tetragonal NaO4Re (space group I41/a), on the lattice of NaO4I / DFT (PBEsol) / theoretical lowest direct bandgap: 3.659 eV
tetragonal ordered In0.25Ga0.25Al0.5N (space group I-4) / DFT (r2SCAN) / theoretical lowest direct bandgap: 2.609 eV
trigonal InAl2Sb3 (space group P3m1) / WC / theoretical lowest direct bandgap: 0.622 eV
AlBAs2 (space group P3m1) / DFT (PBEsol) / theoretical lowest direct bandgap: 0.355 eV